cubic GaCo2Fe in Fm-3m | SCAN | average DOS within approximately ±0.4 eV of the Fermi level: 0.465 states/eV per atom | spin polarisation near the Fermi level: -14.67 % | largest local magnetic moment (spin contribution): 2.895 μ_B
monoclinic Al2AgS3Br in Cm | PET-OMAD-S (machine-learned potential) | bulk modulus B_0: 34 GPa